Task: estimate the r2SCAN result for the point defect v_Rh^× in CrRh3 [Pm-3m] (rhodium chemical potential at its upper limit).
Answer: E_form 2.12 eV

Task: estimate the r2SCAN result for a neutral S vacancy in Sc3SeS3 [I4132] (S-rich).
Answer: E_form 4.61 eV

Task: estimate the r2SCAN result for the point defect v_Y^× in YIrGe2 [Immm] (4i site at (0, 0, 0.21), Y-rich conditions).
Answer: E_form 4.02 eV

Task: estimate the r2SCAN result for the point defect v_As^× in ZnAs [Pbca] (arsenic chemical potential at its upper limit).
Answer: E_form 2.62 eV

Task: estimate the r2SCAN result for the point defect v_O^× in TiNb2O7 [Cm] (2a site (0.5, 0, -0.0), O-rich conditions) (remark: Another defect let the crystal relax to a form that is 3 meV per atom lower, so the crystal is unstable at 0 K, and these numbers are for the undistorted form).
Answer: E_form 1.94 eV

Q: What does r2SCAN give for the point defect v_N^× in YAl3N4 [Cm] (2a site (0.57, 0, 0.27), N-rich conditions)?
A: The E_form is 3.52 eV.

Q: What does r2SCAN give for the point defect v_Ge^× in Mn3GeC [I4/mcm] (germanium chemical potential at its upper limit)?
A: The E_form is 1.92 eV.

Task: estimate the r2SCAN result for the point defect v_Al^× in GaAl3N4 [Cm] (2a site (0.75, 0, 0.08), Al-rich conditions).
Answer: E_form 9.48 eV

Q: What does r2SCAN give for the point defect v_Y^× in Y6Pd2Ag [Immm] (8l Wyckoff site, x = 0, y = 0.31, z = 0.24, yttrium-rich)?
A: The E_form is 1.88 eV.

Task: estimate the r2SCAN result for the point defect v_Ba^× in ThCr2Si2-type BaRu2As2 [I4/mmm] (barium chemical potential at its upper limit).
Answer: E_form 3.30 eV

Task: estimate the r2SCAN result for a neutral Ti vacancy in orthorhombic CaTiO3 [Pnma] (Ti-rich).
Answer: E_form 14.09 eV

Q: What does r2SCAN+rVV10 give for a neutral Ba vacancy in Ba3SnP3 [P21/c] (site 4e at 0.23 0.57 0.2, Ba-rich)?
A: The E_form is 3.57 eV.